Formula; Space group; System; Functional; Remark; ¹⁴N isotropic hyperfine coupling constant [MHz]; Axial part b of the ¹⁴N hyperfine interaction (A∥ = a_iso + 2b) [MHz]; CQ(¹⁴N) [MHz]; net unpaired spin inside the atomic Voronoi polyhedron [electrons]
wurtzite aluminum nitride; P6_3mc; magnesium–beryllium defect pair (Mg_Al–Be_Al), charge -1, spin 1/2, about Cs symmetry, nucleus: N with 1 Be at 1.83 Å, 2 Al at 1.90 Å and 1 Mg at 2.20 Å, with the most spin; PBEsol on HSE06 geometries; -; 13.1; 22.9; 3.81; 0.494
wurtzite GaN; P63mc; Al on Ga's site next to Mg on Ga's site, charge 0, spin 1/2, about C1 symmetry, nucleus: N with 3 Ga at 1.90 to 1.91 Å and 1 Mg at 2.05 Å, with the most spin; DD-PBE0 on HSE06 geometries; "may not be the lowest state of this charge; not fully relaxed; the cell is far too small for this state"; 1.50; 2.89; -1.42; 0.055